When tetragonal ordered Hf0.75Zr0.25O2 (space group P-42m) (+2% (001) biaxial strain, out-of-plane dimension fixed) is calculated with HSE06@PBE, the calculated band gap is 6.07 eV.
We ran HSE06@PBE on triclinic Bi3PO7 (space group P-1) (constrained to the Bi3SbO7 lattice) and found that its calculated band gap is 3.77 eV.
When rhombohedral TaVCN (space group R3m) is calculated with revTPSS (remark: doubtful: it includes the strain energy of another functional's geometry), the ΔE_f is -0.84 eV atom⁻¹.
When monoclinic ordered Ge0.75Si1.25C (space group Pm) ((100)-plane biaxial strain: -2.4%) is calculated with r2SCAN, the volume is 13.2 Å³/atom.
When trigonal TiMoN2 (space group P3m1) ((0001)-plane biaxial strain: +1.2%) is calculated with PBE, the cell parameter a is 2.923 Å, the c-axis lattice parameter is 21.86 Å, the density ρ is 7.054 g/cm³, the average distance from each atom to its closest neighbor is 2.160 Å, the minimum distance from Mo to its nearest neighbors is 2.191 Å and the maximum first-shell Mo–neighbour separation r_max is 2.215 Å.
We ran PBEsol on cubic Zn3Mn (space group Pm-3m) (constrained to the Ni3Mn lattice) and found that its average distance from each atom to its closest neighbor is 2.478 Å and its mean distance between the zinc site and the 12 closest atoms is 2.478 Å.
We ran SevenNet-0 (machine-learned potential) on trigonal Mg4CdZnO6 (space group P-3m1) (-2% uniaxial deformation along [11-20]) and found that its volume is 10.3 Å³/atom.
We ran PET-OMat-S (machine-learned potential) on tetragonal ordered Cd0.5Zn2.5Sb2 (space group P-42m) and found that its ΔE_f is 0.11 eV atom⁻¹.